PET-MAD-S 1.6 (machine-learned potential) predicts that Cd2HgSTe2 (Imm2) has a bulk modulus of 43 GPa.
DFT (PBEsol) predicts that La2CdCuSi2 (P-6m2, No. 187) has a bulk modulus of 79 GPa.
PET-OMat-S (machine-learned potential) gives HfPtGa (P-6m2, No. 187) a bulk modulus of 133 GPa.
DFT (PBEsol) gives CuAg2SbTe4 (Cmmm) a bulk modulus of 73 GPa.
PET-OMat-S (machine-learned potential) gives Sm2ZnAl (P4/mmm, No. 123) a bulk modulus of 55 GPa.
hybrid DFT (HSE06) predicts that RbK2TlCl4 (P2/m, No. 10) has a bulk modulus of 17 GPa.
DFT (PBEsol) gives K3Cu2AgC6 (C2/m, No. 12) (remark: doubtful: it relaxed to a cell whose proportions differ from the given one's by over 8%) a bulk modulus of 35 GPa.
MACE-MPA-0 (machine-learned potential) gives RbKO2 (C2/c, No. 15) a bulk modulus of 29 GPa.
GFN1-xTB (tight binding) predicts that PdCu7 (Fm-3m) has a bulk modulus of 83 GPa.
rVV10 predicts that Mo4S2Se5Te (P3m1, No. 156) has a bulk modulus of 47 GPa.
SG4 predicts that Na2Li2BaP2 (R-3m, No. 166) has a bulk modulus of 36 GPa.
rVV10 gives TiPtS2Se2 (P-3m1, No. 164) a bulk modulus of 45 GPa.
Stillinger-Weber (force field) predicts that CdHg3S3Se (R3m, No. 160) has a bulk modulus of 62 GPa.
hybrid DFT (HSE06) predicts that IrCu2 (Immm, No. 71) has a bulk modulus of 197 GPa.
DFT (PBEsol) predicts that Sr2AlNbO6 (P4/mmm) has a bulk modulus of 177 GPa.
DFT (PBEsol) predicts that MgPd2Ga (P63/mmc) has a bulk modulus of 115 GPa.